r2SCAN meta-GGA gives monoclinic Rh<sub>3</sub>Pt<sub>4</sub>Zn<sub>2</sub> (C2/m, monoclinic) a shear modulus of 86.1 GPa, an E-modulus of 230 GPa, a Poisson's ratio (μ) of 0.33, a volumetric mass density of 15.7 g/cc, a bulk modulus B of 230 GPa and an A<sub>U</sub> of 0.50.
r2SCAN meta-GGA predicts that CuGeTeO6 (C2/c) has a shear modulus of 48.0 GPa, an E-modulus of 128 GPa, a Poisson's ratio (μ) of 0.33, a volumetric mass density of 6.14 g/cc, a bulk modulus B of 115 GPa and an A<sub>U</sub> of 3.2.